Pt6AlGe in I-42m by DFT (r2SCAN) => atomic volume 15.0 Å³/atom
Zr8Al16C19F in R3m, no spin by DFT (r2SCAN) => atomic volume 12.1 Å³/atom